DFT results

Crystal  Symmetry  Case  Functional  Remark  Quadrupole coupling eQVzz/h of ⁶⁷Zn [MHz]  Net spin on the atom (in its Voronoi cell) [electrons]
zincite (ZnO)  -  pair made of N at the O position and Cu at the Zn position, charge -1, spin 1/2, about C3v symmetry, nucleus: Zn with 4 O at 1.95 to 1.98 Å, 3.25 Å from the atom with the most spin, mean of 3 alike  r2SCAN on HSE06 geometries  -  -2.54  0.003
diamond cubic Si  Fd3̄m, no. 227  pair made of a Cr interstitial defect and a substitutional Zn impurity, charge +1, spin 3/2, about C3v symmetry, nucleus: Zn with 4 Si at 2.28 to 2.55 Å and 1 Cr at 2.45 Å, part of the defect, 2.45 Å from the atom with the most spin  r2SCAN on HSE06 geometries  may be spin-contaminated  -49.6  -0.108
alpha-Al₂O₃  -  pair made of Zn at the Al position and Zn at the Al position, charge -1, spin 1/2, about C1 symmetry, nucleus: Zn with 6 O at 1.92 to 2.16 Å, part of the defect, 2.08 Å from the atom with the most spin  r2SCAN on HSE06 geometries  HSE06, which gave the structure, may spread the hole too far  20.1  0.090
beta-Ga₂O₃  -  pair made of Zn at the Ga position and Ge at the Ga position, charge +1, spin 1/2, on the Ga site with 4 O at a mean 1.84 Å and the Ga site with 4 O at a mean 1.84 Å, about C1 symmetry, nucleus: Zn with 4 O at 1.87 to 2.01 Å, part of the defect, 2.01 Å from the atom with the most spin  PBEsol on HSE06 geometries  -  -22.5  0.016
InGaZnO4  P2/m  Li on Zn's site next to Zn on Ga's site, Ga and Zn ordered in rows, charge -1, spin 1/2, about C1 symmetry, nucleus: Zn with 5 O at 1.98 to 2.24 Å, part of the defect, 2.01 Å from the atom with the most spin  PBEsol on HSE06 geometries  -  5.82  0.003
α-Ge  -  Zn interstitial defect, at the measured lattice, charge +1, spin 1/2, about Td symmetry, nucleus: Zn with 10 Ge at 2.56 to 2.88 Å, part of the defect and with the most spin  DD-PBE0 on HSE06 geometries  probably depends on the cell's size  0.00  0.212
wurtzite GaN  P6₃mc, no. 186  pair made of Zn at the Ga position and F at the N position, charge 0, spin 1/2, about C1 symmetry, nucleus: Zn with 3 N at 1.96 to 1.98 Å and 1 F at 2.20 Å, part of the defect, 3.43 Å from the atom with the most spin  r2SCAN on HSE06 geometries  this charge is never the stable one  53.6  0.022